1. PdLa₂SiO₆ [No. 14]: DFT-r2SCAN volume 14.3 Å³ per atom
2. InHf [No. 15], no spin: DFT-r2SCAN formation energy -0.22 eV per atom
3. VMoCoAgZnSi [P-1]: DFT-r2SCAN formation energy -0.22 eV per atom
4. Cs2MnS2 [Ibam]: DFT-HSE06 theoretical band gap 3.41 eV
5. Mn₂La₃C₃ [No. 139]: DFT-r2SCAN bulk modulus 87 GPa
6. OsGaO₄ [No. 65]: DFT-r2SCAN volume 10.4 Å³ per atom
7. In₂GeSe₅ [No. 20]: r²SCAN+rVV10 density 5.12 g/cm³, energy above competing phases 15 meV/atom, cohesive energy 3.38 eV/atom
8. MnTiH(011) surface [No. 51]: DFT-r2SCAN work function 3.56 eV
9. Sn₂Ru₃Mn₃ [No. 187]: DFT-r2SCAN magnetic moment 0.00 μB per atom
10. NbHfC [No. 31]: r²SCAN+DMFT at 600 K with a fixed double counting magnetic ions' share of the states at the poorer edge of the gap by DMFT, taken as 0 if there is no gap or a wide band sets it 0.00 %
11. Cu3GaO6 [P21/c]: DFT-r2SCAN formation energy -0.90 eV per atom
12. Ta2PtSn3 [P2/m]: DFT-r2SCAN density 11.09 g/cm³, energy above competing phases 154 meV/atom, cohesive energy 5.36 eV/atom, states at Fermi level 0.68 per eV per atom
13. LiInTe2 [R-3m]: r²SCAN+rVV10 volume 26.9 Å³ per atom
14. Cu₂Mn₂YAs₂Te₂ [No. 164]: DFT-r2SCAN density 5.84 g/cm³, energy above competing phases 75 meV/atom, cohesive energy 3.80 eV/atom, states at Fermi level 0.20 per eV per atom
15. In₂PdSe₄ [No. 15]: r²SCAN+rVV10 volume 24.6 Å³ per atom
16. K2Pt4GaAl [I-4]: a learned potential, on a structure that the potential relaxed and DFT didn't volume by a learned potential, on a structure that it relaxed and DFT didn't 20.49 Å³ per atom, formation energy by a learned potential, on a structure that it relaxed and DFT didn't 0.109 eV per atom, energy above rivals by a learned potential, on a structure that it relaxed and DFT didn't 646 meV per atom
17. GaV2O4 [I41md]: r²SCAN+U shear modulus 79 GPa, Young's modulus 210 GPa
18. Rh₆SbTe₁₅ [No. 146]: DFT-r2SCAN bulk modulus 68 GPa
19. WZrO₄ [No. 12]: DFT-r2SCAN shear modulus 89 GPa, Young's modulus 227 GPa
20. Rh₄Ga₂FeMnO₁₂ [No. 187]: r²SCAN+U largest atomic moment 3.70 μB, magnetisation 0.00 T, lead of parallel spins over the best other order -168 meV per magnetic atom
21. GaNi₂MnSc₂(101̄1) surface [No. 164]: DFT-r2SCAN surface energy 1.74 J/m²
22. Al2SeF4 [C2/m]: r²SCAN+rVV10 theoretical band gap 1.92 eV
23. Nb₂AgBr₂F₁₂ [No. 2]: rev-vdW-DF2 theoretical band gap 0.27 eV
24. AgZn₂P₂O₈ [No. 108]: DFT-HSE06 theoretical least direct gap 2.29 eV
25. SnAlCo₂Fe₂NbZr(211) surface [No. 115]: r²SCAN+rVV10 surface energy 2.49 J/m²
26. MgCuSn [F-43m]: DFT-r2SCAN shear modulus 39 GPa, Young's modulus 100 GPa
27. ZnCN₂ [No. 160]: r²SCAN+rVV10 formation energy -0.11 eV per atom
28. Ru₃YTe₃O₁₈ [No. 155]: DFT-HSE06 theoretical band gap 2.32 eV
29. CoY₄Si₂ [No. 174]: DFT-r2SCAN magnetic moment 0.16 μB per atom
30. Cu₂Mn(110) surface [No. 129]: DFT-r2SCAN surface energy 1.51 J/m²
31. PtZn₃O₅ [No. 51]: DFT-r2SCAN volume 11.3 Å³ per atom
32. Ti₂Li₂Te₃ [No. 194]: DFT-r2SCAN volume 23.5 Å³ per atom